First-principles data

amorphous InGaZnO4 of low density (5.53 g/cm³), O atom (bonded to 1 In, 2 Ga and 1 Zn at 1.86 to 2.29 Å), defect-free, quenched sample 4
functional: LAK on r²SCAN geometries
remark: such values missed their lab check; a learned potential made the glass
quadrupole coupling C_Q of ¹⁷O: -1.65 MHz